Computed values

[Boltzmann equation in PET-MAD, on a structure that the potential relaxed and DFT didn't] LiAl(CO3)2 (No. 148), temperature: 300, grain: 20: relative coherence contribution to the lattice thermal conductivity at 300 K (BTE, machine-learned potential) = 4.72 %, Γ_4ph/Γ_total of heat-carrying modes (300 K, BTE, ML potential) = 18.2 %, MFP below which phonons contribute 50% of κ_lat at 300 K (ML potential, BTE) = 16.3 nm, a-axis lattice thermal conductivity at 300 K (BTE, machine-learned potential) = 10.71 W m-1 K-1, lattice thermal conductivity κb at 300 K from BTE calculations with an ML potential = 10.71 W m-1 K-1, lattice thermal conductivity κL in the c direction at 300 K from the phonon BTE with a machine learning interatomic potential = 4.34 W m-1 K-1
[Boltzmann equation in PET-OMAD, on a structure that the potential relaxed and DFT didn't] In7Te10 (No. 155), temperature: 300, grain: 50: relative coherence contribution to the lattice thermal conductivity at 300 K (BTE, machine-learned potential) = 21.00 %, Γ_4ph/Γ_total of heat-carrying modes (300 K, BTE, ML potential) = 18.0 %, MFP below which phonons contribute 50% of κ_lat at 300 K (ML potential, BTE) = 30.0 nm, a-axis lattice thermal conductivity at 300 K (BTE, machine-learned potential) = 0.34 W m-1 K-1, lattice thermal conductivity κb at 300 K from BTE calculations with an ML potential = 0.34 W m-1 K-1, lattice thermal conductivity κL in the c direction at 300 K from the phonon BTE with a machine learning interatomic potential = 0.52 W m-1 K-1
[Boltzmann equation in PET-OMat, on a structure that the potential relaxed and DFT didn't] Ba2NdSbO6 (R-3), temperature: 300: relative coherence contribution to the lattice thermal conductivity at 300 K (BTE, machine-learned potential) = 21.99 %, Γ_4ph/Γ_total of heat-carrying modes (300 K, BTE, ML potential) = 21.5 %, MFP below which phonons contribute 50% of κ_lat at 300 K (ML potential, BTE) = 2.3 nm, a-axis lattice thermal conductivity at 300 K (BTE, machine-learned potential) = 1.52 W m-1 K-1, lattice thermal conductivity κb at 300 K from BTE calculations with an ML potential = 1.52 W m-1 K-1, lattice thermal conductivity κL in the c direction at 300 K from the phonon BTE with a machine learning interatomic potential = 1.65 W m-1 K-1
[Boltzmann equation in PET-MAD, on a structure that the potential relaxed and DFT didn't] Ca4Sb2Te (No. 122), temperature: 300: relative coherence contribution to the lattice thermal conductivity at 300 K (BTE, machine-learned potential) = 14.07 %, Γ_4ph/Γ_total of heat-carrying modes (300 K, BTE, ML potential) = 6.4 %, MFP below which phonons contribute 50% of κ_lat at 300 K (ML potential, BTE) = 17.3 nm, a-axis lattice thermal conductivity at 300 K (BTE, machine-learned potential) = 1.56 W m-1 K-1, lattice thermal conductivity κb at 300 K from BTE calculations with an ML potential = 1.56 W m-1 K-1, lattice thermal conductivity κL in the c direction at 300 K from the phonon BTE with a machine learning interatomic potential = 1.78 W m-1 K-1
[Boltzmann equation in PET-MAD, on a structure that the potential relaxed and DFT didn't] Ag2CdZn3Ga2S8 (No. 81), temperature: 300: relative coherence contribution to the lattice thermal conductivity at 300 K (BTE, machine-learned potential) = 5.16 %, Γ_4ph/Γ_total of heat-carrying modes (300 K, BTE, ML potential) = 21.7 %, MFP below which phonons contribute 50% of κ_lat at 300 K (ML potential, BTE) = 54.8 nm, a-axis lattice thermal conductivity at 300 K (BTE, machine-learned potential) = 2.51 W m-1 K-1, lattice thermal conductivity κb at 300 K from BTE calculations with an ML potential = 2.51 W m-1 K-1, lattice thermal conductivity κL in the c direction at 300 K from the phonon BTE with a machine learning interatomic potential = 2.31 W m-1 K-1
[Boltzmann equation in PET-MAD, on a structure that the potential relaxed and DFT didn't] Sr5Ge2N6 (No. 15), temperature: 300: relative coherence contribution to the lattice thermal conductivity at 300 K (BTE, machine-learned potential) = 29.00 %, Γ_4ph/Γ_total of heat-carrying modes (300 K, BTE, ML potential) = 9.0 %, MFP below which phonons contribute 50% of κ_lat at 300 K (ML potential, BTE) = 3.4 nm, a-axis lattice thermal conductivity at 300 K (BTE, machine-learned potential) = 1.44 W m-1 K-1, lattice thermal conductivity κb at 300 K from BTE calculations with an ML potential = 1.32 W m-1 K-1, lattice thermal conductivity κL in the c direction at 300 K from the phonon BTE with a machine learning interatomic potential = 1.33 W m-1 K-1
[Boltzmann equation in PET-MAD, on a structure that the potential relaxed and DFT didn't] AlN (P63mc), temperature: 300, grain: 20: relative coherence contribution to the lattice thermal conductivity at 300 K (BTE, machine-learned potential) = 0.06 %, Γ_4ph/Γ_total of heat-carrying modes (300 K, BTE, ML potential) = 2.1 %, MFP below which phonons contribute 50% of κ_lat at 300 K (ML potential, BTE) = 196.1 nm, a-axis lattice thermal conductivity at 300 K (BTE, machine-learned potential) = 286.91 W m-1 K-1, lattice thermal conductivity κb at 300 K from BTE calculations with an ML potential = 286.91 W m-1 K-1, lattice thermal conductivity κL in the c direction at 300 K from the phonon BTE with a machine learning interatomic potential = 280.76 W m-1 K-1; vs measured: AlN (phase not stated): thermal conductivity 180 W/(m K) (ceramic, sintered with 8% Y2O3, yttrium aluminate second phase)
[Boltzmann equation in PET-MAD, on a structure that the potential relaxed and DFT didn't] Ca2PF (No. 59), temperature: 300, grain: 20: relative coherence contribution to the lattice thermal conductivity at 300 K (BTE, machine-learned potential) = 5.29 %, Γ_4ph/Γ_total of heat-carrying modes (300 K, BTE, ML potential) = 11.2 %, MFP below which phonons contribute 50% of κ_lat at 300 K (ML potential, BTE) = 14.5 nm, a-axis lattice thermal conductivity at 300 K (BTE, machine-learned potential) = 5.45 W m-1 K-1, lattice thermal conductivity κb at 300 K from BTE calculations with an ML potential = 6.67 W m-1 K-1, lattice thermal conductivity κL in the c direction at 300 K from the phonon BTE with a machine learning interatomic potential = 4.75 W m-1 K-1